DFT results

TiHfPd6 [P4/mmm]; PBEsol; density of states within about 0.4 eV of the Fermi level 0.726 states/eV per atom
RuRh2Co [P4/mmm], neutral Rh vacancy, 32-atom cell; optB86b-vdW; density of states within about 0.4 eV of the Fermi level 1.362 states/eV per atom; spin polarisation near the Fermi level -20.38 %; net spin moment of the cell 15.71 μB; largest spin moment on one atom 1.748 μB
BiTi2 [I4/mmm, #139], Bi-site Pb, substituted fraction x = 1/10; r2SCAN+SOC; density of states within about 0.4 eV of the Fermi level 1.138 states/eV per atom
InMg5 [C2, #5], Mg-site Zn (site 5 of 5), substituted fraction x = 1/50; r2SCAN; density of states within about 0.4 eV of the Fermi level 0.377 states/eV per atom
Np2Rh9Ta [P-3m1, #164]; LDA; density of states within about 0.4 eV of the Fermi level 1.629 states/eV per atom; spin polarisation near the Fermi level 55.00 %; largest spin moment on one atom 1.809 μB; energy of mixing from NpRh3 and TaRh3 in the Pm-3m structure 12.14 meV/atom
HfZrAsP [P-6m2]; r2SCAN; density of states within about 0.4 eV of the Fermi level 0.277 states/eV per atom
VAl2 [Fddd]; r2SCAN; density of states within about 0.4 eV of the Fermi level 0.586 states/eV per atom
Bi6GeO14Si [C2, #5]; r2SCAN; density of states within about 0.4 eV of the Fermi level 0.270 states/eV per atom
V6RhCu [Pm-3], neutral O interstitial, 32-atom cell; r2SCAN; density of states within about 0.4 eV of the Fermi level 0.971 states/eV per atom
EuAl2Ge2 [P-3m1], neutral Al-on-Eu antisite, 30-atom cell; r2SCAN; density of states within about 0.4 eV of the Fermi level 1.085 states/eV per atom; spin polarisation near the Fermi level 87.56 %; net spin moment of the cell 34.57 μB; largest spin moment on one atom 6.495 μB
B2GeV5 [Fmmm, #69], Ge-site Ga, substituted fraction x = 1/4; PBEsol (remark: doubtful: it relaxed to a cell whose proportions differ from the given one's by over 8%); density of states within about 0.4 eV of the Fermi level 0.512 states/eV per atom
CoIrO6Pb [P312, #149], neutral interstitial Cu, 27 atoms per supercell; HSE06 (remark: doubtful: the cells may be in different spin or electronic states, so their differences needn't come from the stated change); density of states within about 0.4 eV of the Fermi level 0.106 states/eV per atom
WTa4Nb2 [Cm]; TM; density of states within about 0.4 eV of the Fermi level 1.177 states/eV per atom
IrSiY [Pnma, #62]; r2SCAN+D3(BJ)+SOC; density of states within about 0.4 eV of the Fermi level 0.372 states/eV per atom
Ni3Sn [P63/mmc], Bi substituting for Sn, 1 in 6; LDA (remark: doubtful: the average over energy may be far from the value at the Fermi level itself, and can even change the other way); density of states within about 0.4 eV of the Fermi level 0.860 states/eV per atom
InIr8La3 [R3m, #160]; r2SCAN+SOC; density of states within about 0.4 eV of the Fermi level 0.886 states/eV per atom
Cs2F5Zn [P4/mmm, #123], neutral F vacancy (6-fold site), 32 atoms per supercell; r2SCAN+SOC; density of states within about 0.4 eV of the Fermi level 0.465 states/eV per atom
AgAu7Sb2Sn2 [C2/m, #12], neutral Sb vacancy, 24 atoms per supercell; PBEsol; density of states within about 0.4 eV of the Fermi level 0.386 states/eV per atom
TaB (tantalum monoboride) [P21/m, #11]; PBEsol; density of states within about 0.4 eV of the Fermi level 0.215 states/eV per atom
Ba3ScFe2O9 [P-3m1]; PBEsol; density of states within about 0.4 eV of the Fermi level 0.320 states/eV per atom; spin polarisation near the Fermi level -34.91 %; largest spin moment on one atom 2.022 μB
MgLaPd2 [R-3m], neutral La vacancy, 64-atom cell; r2SCAN+SOC; density of states within about 0.4 eV of the Fermi level 0.431 states/eV per atom
PdCuAl2 [Fm-3m], Co substituting for Pd, 1 in 8; r2SCAN; density of states within about 0.4 eV of the Fermi level 0.230 states/eV per atom
Al3Ge2Lu3Ni [P-62m, #189]; r2SCAN; density of states within about 0.4 eV of the Fermi level 0.401 states/eV per atom
Y3Zn9Al2 [C2/m], neutral Y vacancy (17-fold site), 28-atom cell; vdW-DF2; density of states within about 0.4 eV of the Fermi level 0.520 states/eV per atom
Bi3Cu4Ge2Hf4SbSi2 [Fmm2, #42]; PBEsol; density of states within about 0.4 eV of the Fermi level 0.281 states/eV per atom; energy of mixing from Hf2Cu2GeSiSb2 and Hf2Cu2GeSiBi2 in the P-4m2 structure 1.665 meV/atom
ikunolite (Bi4S3); HSE06+D3(BJ); density of states within about 0.4 eV of the Fermi level 0.140 states/eV per atom
TaMoS4 [R3m], neutral S vacancy (site 2 of 4), 24-atom cell; MS0; density of states within about 0.4 eV of the Fermi level 0.195 states/eV per atom
In2PtSc [Cmcm, #63]; HSE06; density of states within about 0.4 eV of the Fermi level 0.337 states/eV per atom
GaSc5Te4 [I4/m, #87]; PBEsol; density of states within about 0.4 eV of the Fermi level 0.500 states/eV per atom
Nb15Ru [Pm-3m, #221]; HSE06; density of states within about 0.4 eV of the Fermi level 1.041 states/eV per atom
L12 Cu3Pd [Pm-3m, #221], Cu-site Nb, substituted fraction x = 1/24; r2SCAN+D3(BJ)-ATM; density of states within about 0.4 eV of the Fermi level 0.304 states/eV per atom
Al5AsInN5 [P3m1, #156], N-site C (site 1 of 5), substituted fraction x = 1/15; PBEsol; density of states within about 0.4 eV of the Fermi level 0.074 states/eV per atom